DFT results

monoclinic CaH$_4$S$_2$Br$_2$ (C2/m, no. 12) by B3LYP -> cell volume per atom 25.8 Å3/atom